First-principles data

Calculations on a calcium-for-lanthanum substitution paired with a vacancy on the oxygen sublattice (Ca_{La}–V_{O}) in rhombohedral LaAlO3 (charge +1, atom: O with 2 Al at 1.85 to 1.95 Å, 3 La at 2.63 to 2.82 Å and 1 Ca at 2.65 Å, 2.5 Å from the defect) with r2SCAN yield a ground-state Bader charge of O of -1.58 e and a Δq_Bader(O) relative to the pristine bulk of -0.03 e. Calculations on a germanium-for-silicon substitution paired with lithium at an interstitial site (Ge_{Si}–Li_{i}) in α-quartz SiO2 (#154) (charge 0, spin 1/2, about C1 symmetry, nucleus: O with 1 Si at 1.60 Å and 1 Ge at 1.78 Å, 1.78 Å from the atom with the most spin) with HSE06 (remark: this charge is never the stable one) yield an isotropic ¹⁷O HFCC of -69.7 MHz, a ¹⁷O anisotropic HFCC A_aniso (A∥ = A_iso + 2A_aniso) of -11.4 MHz, a nuclear quadrupole coupling constant of ¹⁷O of -5.75 MHz, a η_EFG of 0.44, an atomic spin population (Voronoi partitioning) of 0.068 electrons and a s contribution to the site's PAW-sphere spin magnetisation of 0.008 electrons. Calculations on C on O's site next to Cl on O's site in monoclinic ZrO2 (P21/c) (charge 0, spin 1/2, on the O site with 4 Zr at a mean 2.21 Å and the O site with 3 Zr at a mean 2.09 Å, about C1 symmetry, nucleus: Zr with 6 O at 2.03 to 2.22 Å and 1 Cl at 2.44 Å, 4.71 Å from the atom with the most spin) with r2SCAN on HSE06 geometries (remark: this charge is never the stable one; the isotropic part is numerically unsure by about 3 MHz; the isotropic part lacks core polarization; in a test radical the isotropic part was over 25% off the all-electron value) yield an a_iso(⁹¹Zr) of -12.9 MHz. With HSE06 on r2SCAN geometries, we obtain for an O atom (bonded to 2 Ga and 1 Zn; 2.67 Å from the defect) at an O vacancy (charge +2; the missing O was bonded to 2 Ga and 1 Zn; nearest metals Zn at 1.5 Å, Ga at 2.1 Å, Ga at 2.9 Å, Zn at 3.1 Å and Ga at 3.3 Å) in amorphous gallium zinc oxide with an atomic Ga:Zn ratio of 1:1 (remark: such values missed their lab check; a learned potential made the glass; includes a lasting rearrangement of the glass) a ¹⁷O quadrupolar coupling constant C_Q of 5.02 MHz. With TASK, we obtain for an O vacancy with added H near the interface of amorphous HfO2 on amorphous SiO2 (5.5 Å into the amorphous HfO2 from interface 1) (remark: one site in one model; shallow levels aren't counted; the passivant doesn't stay bonded at the defect) a thermodynamically stable charge state with EF at the valence band maximum of amorphous HfO2 of 3 e and a stable charge q with the Fermi energy at the amorphous HfO2 conduction-band edge of 1 e. Calculations on interstitial N in wurtzite AlN (P63mc) (charge 0, Cs symmetry) with HSE06 at r2SCAN's lattice yield a d(N–N) at the defect of 1.363 angstrom. Calculations on the reaction of Nb(CH3O)Cl4 with CH3OH to form Nb(CH3O)2Cl3 and HCl in the gas phase with transition-state theory with Eckart tunneling on ωB97M-V//ωB97X-D3(BJ) (remark: this method missed its lab check on rates; overstated, as the saddle lies below the reactants) yield a decadic logarithm of the fraction of reactive collisions in the infinite-pressure limit at 100 °C of -4.4, a decadic logarithm of the fraction of reactive collisions in the infinite-pressure limit at 200 °C of -4.6, a decadic logarithm of the fraction of reactive collisions in the infinite-pressure limit at 300 °C of -4.8 and a decadic logarithm of the fraction of reactive collisions in the infinite-pressure limit at 400 °C of -4.8. With harmonic transition-state theory on rev-vdW-DF2, we obtain for the reaction RhCl(CO)2* → Rh(CO)2* + Cl* on Si-terminated MnP-type RhSi(011) (axes b < a < c) precovered with 7.6 CH3 per nm² (simulation cell of 1.58 nm² in the surface plane) (remark: this method missed its lab check on clean surfaces' barriers; the surface itself rearranges; the layer rearranges into a higher form than its reference, and a lower one may exist; the barrier may be too high, as the path starts above the reactants' lowest state; the search may have missed a lower arrangement of the layer; may be too fast, as any rise to the separated fragments isn't counted) a log10 of the forward rate coefficient in s⁻¹ at 200 °C of 8.0, a log10 of the forward rate coefficient in s⁻¹ at 300 °C of 8.9 and a log10 of the forward rate coefficient in s⁻¹ at 400 °C of 9.6. With r2SCAN, we obtain for a Ga atom (bonded to 4 O; 3.11 Å from the defect) at interstitial H (charge +1; as a hydroxyl; nearest metals Ga at 2.5 Å, In at 2.7 Å, Zn at 2.8 Å, Ga at 3.1 Å and In at 3.1 Å) in amorphous InGaZnO_x (In/Ga/Zn molar ratio 3/2/1) (remark: such values missed their lab check; a learned potential made the glass; includes a lasting rearrangement of the glass) a ⁷¹Ga QCC (C_Q) of 19.7 MHz and a quadrupolar asymmetry of 0.72. With r2SCAN+rVV10 on r2SCAN geometries, we obtain for an interstitial Bi in porous organosilicate glass (SiCOH) (methyl:Si ratio 2:3) (in charge state -1, EF = (E_VBM + E_CBM)/2, averaged over the most favourable site per cell) (remark: not checked against measurements; the glass is a bond-switching model) a solution energy with respect to elemental bulk Bi of 4.08 eV and an E_sol (ref. free Bi atom) of 1.54 eV. With HSE06, we obtain for a nitrogen-for-oxygen substitution paired with a zirconium-for-lanthanum substitution (N_{O}–Zr_{La}) in hexagonal La2O3 (charge +1, spin 1/2, on the O site with 6 La at a mean 2.73 Å, about C1 symmetry, nucleus: O with 1 Zr at 2.13 Å and 3 La at 2.46 to 2.58 Å, 2.65 Å from the atom with the most spin) (remark: this charge is never the stable one) a PAW-sphere p spin population of the atom of 0.063 electrons. Calculations on free-standing 1T-ZrS2 ML with CH in place of one S atom with rev-vdW-DF2 (remark: a carrier spreads over the cell; a lower bound, as the guest's own compounds aren't counted; not checked against measurements) yield a ΔHf of the neutral defect, Zr-rich, C referenced to graphite and H to H2 gas of 1.38 eV and a ΔHf of the neutral defect, S-rich, C referenced to graphite and H to H2 gas of 3.73 eV. With r2SCAN, we obtain for an In atom (bonded to 5 O; 2.84 Å from the defect) at interstitial H (charge +1; as a hydroxyl; nearest metals Ga at 2.5 Å, In at 2.7 Å, In at 2.8 Å, Ga at 3.1 Å and In at 3.1 Å) in amorphous indium gallium oxide with an atomic In:Ga ratio of 2:1 (remark: not checked against measurements; a learned potential made the glass; includes a lasting rearrangement of the glass; without the cell's charged background, about 0.2 eV higher per unit of positive charge; with the core hole its sign may differ) an In 1s XPS binding energy shift (initial-state approximation) referenced to the mean of all In sites in the defect-free film of -0.12 eV and an In 1s binding energy shift in the initial-state approximation, relative to the same atom without the defect of -0.05 eV. With PBEsol ΔSCF on r2SCAN+rVV10 geometries, we obtain for a C atom (bonded to 2 H, N and C; one of 4 alike) of intact adsorbed SiH2(NEt2)2 on bare Ru(0001) surface (coverage 0.63 × 10¹⁴ cm⁻²) (remark: not checked against measurements; at best metastable, as a reacted form is lower) a core-level C 1s binding-energy shift (relative to C bonded to 2 H, N and C in gaseous SiH2(NEt2)2, after adding the adsorbate-free surface's work function) of -0.95 eV. Calculations on the encounter complex for gas-phase conversion of TaHCl4 and AlH3 into TaH2Cl3 and AlH2Cl by ligand exchange (singlet state) with r2SCAN-D4//ωB97X-D3(BJ) (remark: not checked against measurements) yield a ΔH(298 K) relative to separated reactants of -124.5 kJ mol⁻¹. With HISS, we obtain for a Ge vacancy near the interface of Al2O3 on Ge(001) (3.3 Å into the Ge from interface 1, the upper (001) face of Ge against Al2O3, at a site bonded to 4 Ge) (remark: one site in one model; includes a wider rearrangement of the stack; the defect moves or rebonds away from this site; its rebonding leaves an atom further out short of a bond; not converged with the cell's size; a charge may be bound only by the small cell; the same calculation in HSE06 missed its lab check) an ε(0/-1) − E_VBM, Ge of 0.60 eV.